DFT results

[r2SCAN+rVV10] ZrO2 in the tetragonal P42/nmc structure with Sc replacing 12.5% of the cations, charge-balanced by vacancies on 3.12% of the O sites, Zr28Sc4O62 SQS supercell, one configuration, matched to the polar phase's (111) plane at +2% biaxial strain, own lowest-energy orientation (remark: this method missed its lab check; the tetragonal cell is distorted, and is tetragonal only on average): ΔE relative to the m-phase film = -29.7 meV per formula unit
[DFT (r2SCAN)] Hf0.5Zr0.5O2 in the tetragonal P42/nmc structure with Ga replacing 12.5% of the cations, charge-balanced by vacancies on 3.12% of the O sites, Hf14Zr14Ga4O62 SQS supercell, one configuration, matched to the polar phase's (111) plane at -2% biaxial strain, own lowest-energy orientation (remark: the same calculation in r2SCAN+rVV10 missed its lab check; the monoclinic phase is strongly distorted; the tetragonal cell is distorted, and is tetragonal only on average): ΔE relative to the m-phase film = -18.4 meV per formula unit
[r2SCAN+rVV10] Al-doped antipolar orthorhombic Pbca ZrO2 with 12.5% Al on the cation sites and 3.12% charge-compensating O vacancies on the O sites, Zr28Al4O62 SQS supercell, one configuration, matched to the polar phase's (001) plane at +2% biaxial strain, own lowest-energy orientation (remark: not checked against measurements): ΔE relative to the m-phase film = 87.3 meV per formula unit